Calculated properties

monoclinic (P21/c) HfO2 with Ti on 3.12% of the cation sites, stress-free, one quasi-random Hf31TiO64 cell
functional: r2SCAN+rVV10
remark: not checked against measurements
mean optical dielectric constant: 4.65

tetragonal (P42/nmc) Hf0.5Zr0.5O2 with Nb on 12.5% of the cation sites and N on 6.25% of the anion sites, stress-free, one quasi-random Hf14Zr14Nb4O60N4 cell
functional: r2SCAN+rVV10
remark: not checked against measurements
mean optical dielectric constant: 5.28

tetragonal (P42/nmc) ZrO₂ co-doped with Y on 6.25% and Sc on 6.25% of the cation sites, with compensating vacancies on 3.12% of the O sites, zero stress, one Zr₂₈Y₂Sc₂O₆₂ special quasirandom structure (SQS)
functional: HSE06 hybrid DFT
remark: not checked against measurements; the tetragonal cell is distorted, and is tetragonal only on average
mean optical dielectric constant: 4.61

tetragonal (P42/nmc) HfO2 with N on 3.12% of the anion sites and compensating vacancies on 1.56% of the O sites, clamped to the polar phase's (111) plane at +2% biaxial strain, in its own lowest orientation, Hf32O61N2 cell
functional: r2SCAN+rVV10
remark: not checked against measurements; the tetragonal cell is distorted, and is tetragonal only on average
mean optical dielectric constant: 4.80

tetragonal P42/nmc ZrO₂ co-doped with Nb on 6.25% of cation sites and N on 3.12% of anion sites, zero stress, one Zr₃₀Nb₂O₆₂N₂ special quasirandom structure (SQS)
functional: DFT-LDA
remark: not checked against measurements
mean optical dielectric constant: 5.80

C-doped monoclinic ZrO₂ (P21/c) with 6.25% of cation sites substituted, zero stress, one Zr₃₀C₂O₆₄ special quasirandom structure (SQS)
functional: r2SCAN meta-GGA
remark: not checked against measurements
mean optical dielectric constant: 4.68

polar orthorhombic (Pca21) Hf0.5Zr0.5O2 with Mg on 3.12% of the cation sites and W on 3.12% of the cation sites, stress-free, one quasi-random Hf15Zr15MgWO64 cell
functional: r2SCAN+rVV10
remark: not checked against measurements
mean optical dielectric constant: 4.93

monoclinic P21/c HfO₂ co-doped with Si (3.12%) and Ti (3.12%) on the cation sublattice, zero stress, one Hf₃₀SiTiO₆₄ special quasirandom structure (SQS)
functional: DFT (PBEsol)
remark: not checked against measurements
mean optical dielectric constant: 4.98

Hf₀.₅Zr₀.₅O₂ in the tetragonal P42/nmc phase with 6.25% germanium substitution on the cation sublattice, coherent with the (001) plane of the polar phase at -2% biaxial strain, in its own most stable orientation, one SQS supercell (Hf₁₅Zr₁₅Ge₂O₆₄)
functional: DFT (PBEsol)
remark: not checked against measurements
mean optical dielectric constant: 5.34

P42/nmc-phase ZrO₂ whose cation sites are 3.12% Sr and whose O sites are 1.56% vacant, the vacancies compensating the dopant, zero stress, one Zr₃₁SrO₆₃ special quasirandom structure (SQS)
functional: DFT (PBEsol)
remark: not checked against measurements
mean optical dielectric constant: 5.51

Hf₀.₅Zr₀.₅O₂ in the tetragonal P42/nmc phase with 6.25% cerium substitution on the cation sublattice, coherent with the (111) plane of the polar phase at +3% biaxial strain, in its own most stable orientation, one SQS supercell (Hf₁₅Zr₁₅Ce₂O₆₄)
functional: r2SCAN meta-GGA
remark: not checked against measurements; the tetragonal cell is distorted, and is tetragonal only on average
mean optical dielectric constant: 4.99

monoclinic P21/c ZrO₂ co-doped with Gd (12.5%) and Ta (12.5%) on the cation sublattice, zero stress, one Zr₂₄Gd₄Ta₄O₆₄ special quasirandom structure (SQS)
functional: DFT-LDA
remark: not checked against measurements
mean optical dielectric constant: 5.34

antimony-doped ZrO₂, monoclinic P21/c polymorph, 18.8% cation-site substitution, 4.69% of O sites vacant as compensation, zero stress, one Zr₂₆Sb₆O₆₁ special quasirandom structure (SQS)
functional: r2SCAN meta-GGA
remark: not checked against measurements
mean optical dielectric constant: 5.09

tetragonal (P42/nmc) ZrO2, clamped to the polar phase's (011) plane at 0% biaxial strain, in its own lowest orientation
functional: DFT-LDA
remark: not checked against measurements
mean optical dielectric constant: 5.55

polar orthorhombic (Pca21) ZrO2 with Ga on 6.25% of the cation sites and compensating vacancies on 1.56% of the O sites, stress-free, one quasi-random Zr30Ga2O63 cell
functional: HSE06 hybrid DFT
remark: not checked against measurements
mean optical dielectric constant: 4.62

Pca2₁ Hf₀.₅Zr₀.₅O₂ with 3.12% Cd on cation sites, compensated by vacancies on 1.56% of O sites, zero stress, one Zr₁₆Hf₁₅CdO₆₃ special quasirandom structure (SQS)
functional: DFT-LDA
remark: not checked against measurements
mean optical dielectric constant: 5.31